DFT results

| compound | space group | system | method | defect formation enthalpy ΔHf [eV] |
|---|---|---|---|---|
| HfZrC2 | Pmmn | neutral C vacancy (next to 2 Hf and 4 Zr), 32-atom cell, from the pure elements | PET-OMAD-S (machine-learned potential) | 1.3 |